Calculated properties

With r2SCAN meta-GGA, we obtain for RhTe4 (space group P21/c) a D_calc of 7.14 g/cm³, a formation energy with respect to competing phases of 45 meV/atom, an E_coh of 3.15 eV/atom and a DOS at the Fermi level of 0.30 per eV per atom.
Calculations on CsORb (space group P21/m) with r2SCAN meta-GGA yield a D_calc of 4.52 g/cm³ and an E_coh of 2.49 eV/atom.